the reaction CHCCO* → CHC* + CO* on Rh(100) / rev-vdW-DF2 / C–C distance at the transition state (breaking bond): 1.77 Å / ν_imag of the transition state (magnitude, slab frozen): 527 cm⁻¹ / q_ads(TS), net Bader charge: -0.47 e / E_ZPE(TS) − E_ZPE(IS): -0.06 eV